First-principles data

With PBE, we obtain for an isolated sheet of TlI (thallous iodide) (remark: doubtful: it includes the strain energy of another functional's geometry) a formation enthalpy of -0.72 eV atom⁻¹.
Calculations on InAlPSb [#25] (+2.4% uniaxial deformation along [001], cell otherwise fixed) with PET-OMat-S (machine-learned potential) yield a frequency of the lowest Γ-point optical mode (negative values denote imaginary frequencies) of 67.26 cm-1.